Computed values

DFT (r2SCAN) predicts that ordered HgS$_{0.5}$Se$_{0.5}$ (No. 141) has a volume per atom of 22.5 Å^3/atom.
hybrid DFT (HSE06) gives SrZrSO$_6$ (No. 149) a volume per atom of 13.0 Å^3/atom.
MS1 gives YScTl2Te4 (P2/m) a calculated band-gap energy of 0.45 eV.
DFT (r2SCAN) gives MgCu4P2 (R-3m) (-1% uniaxial strain along [11-20]) an electronic density of states near the Fermi level (within about 0.2 eV) of 0.136 states/eV per atom, a total energy per atom referenced to zero strain of 0.252 meV atom⁻¹ and a uniaxial stress (tension positive) of -0.704 GPa.
DFT (r2SCAN) gives iron tungsten silicide (Fe$_5$WSi$_4$) (No. 123) a volume per atom of 10.7 Å^3/atom.
TM predicts that AlSiSbN$_4$ (No. 146) has an electron band mass of 0.38 mₑ.
AM05 gives CoNiAgSb4 (C2/m) (+1% biaxial strain in the (010) plane) an electronic density of states near the Fermi level (within about 0.4 eV) of 0.567 states/eV per atom.
DFT (r2SCAN) gives La4Pt2Pd2As3P (C2) (+1% biaxial strain in the (001) plane) a maximum distance from As to its first-shell neighbors of 2.583 Å and an ε$_{zz}$ (z normal to the (001) plane) of -0.818 %.
rVV10 predicts that C$_{34}$H$_{44}$ (No. 2) (remark: doubtful: the cell isn't fully relaxed) has an electron band mass of 4.32 mₑ.
DFT (PBEsol) gives Ti$_4$GeC$_2$Se (No. 187) an electronic density of states near the Fermi level (within about 0.2 eV) of 0.396 states/eV per atom.
DFT-LDA predicts that the Ni-Cu-Sn compound NiCu$_5$Sn$_2$ (No. 25) has an electronic density of states near the Fermi level (within about 0.2 eV) of 0.345 states/eV per atom.
SevenNet-l3i5 (machine-learned potential) gives manganese silicide (Mn$_6$Si) (No. 166) a B$_0$ of 196 GPa.
DFT (PBEsol) predicts that the Ti-Fe-Ir-Zn compound TiFeIrZn (No. 216) (up-up-down-down antiferromagnetic order) has a mean NN distance of 2.569 Å.
MGGAC gives scandium titanium oxide (Sc$_3$TiO) (No. 221) (at the lattice parameters of Sc$_3$SnO) (remark: doubtful: differences from other cells or methods may come from unequal k-meshes, smearings or other settings) a largest local magnetic moment (spin contribution) of 1.364 μB.
revTPSS gives TaSn$_3$S$_2$Se$_6$ (No. 156) a calculated band-gap energy of 0.00 eV.
PET-OMAD-S (machine-learned potential) gives ordered Ca$_3$As$_{1.5}$P$_{0.5}$ (No. 8) a heat of formation of -1.15 eV atom⁻¹.